DFT results

(111) PtCu3 surface (Pm-3m, #221), L12 structure, 17.0 Å slab, relaxed in the 1×1 cell, cut between atomic planes 2.13 Å apart, with Cu and Pt outermost on both sides, for the Pt atom 2.11 Å below the outermost atom; r2SCAN; z − z_bulk (z along the outward surface normal): 0.00 angstrom; lateral displacement relative to the bulk-terminated position: 0.00 angstrom; net Bader charge: -0.64 e; nearest Pt–Cu separation: 2.603 angstrom
rhodium metal (Fm-3m, #225), step running along the [1-12] direction on the (110) facet, unreconstructed, one layer high, from the vicinal (7 5 -1) surface with terraces 6.5 Å wide, for the Rh atom with 10 neighbours within 3.20 Å; PBEsol; displacement Δz from the ideal bulk site along the outward normal of the vicinal surface: 0.00 angstrom; average bond length change relative to bulk: -0.6 %; occupied d-band center relative to the Fermi level: -2.77 eV
TiO2 (P42/mnm), (111) surface, rutile-type structure, 15.3 Å slab, relaxed in the 1×1 cell, a corrugated cut whose sides interlock by 0.24 Å, with O outermost on both sides, on one of the slab's two faces, for the Ti atom 0.57 Å below the outermost atom; r2SCAN (remark: may depend on the slab's thickness; the clean faces are a reconstruction, which may need heat to form); z − z_bulk (z along the outward surface normal): 0.86 angstrom; lateral displacement relative to the bulk-terminated position: 1.94 angstrom; net Bader charge: 2.24 e; nearest Ti–O separation: 1.759 angstrom
(100) gallium(III) oxide surface (C2/m, #12), β-gallia-type structure, axes b < c < a, β = 104°, 17.9 Å slab, relaxed in the 1×1 cell, cut between atomic planes 1.83 Å apart, with O outermost on both sides, for the O atom 0.02 Å below the outermost atom; r2SCAN; z − z_bulk (z along the outward surface normal): 0.06 angstrom; lateral displacement relative to the bulk-terminated position: 0.03 angstrom; net Bader charge: -1.28 e; nearest O–Ga separation: 1.87 angstrom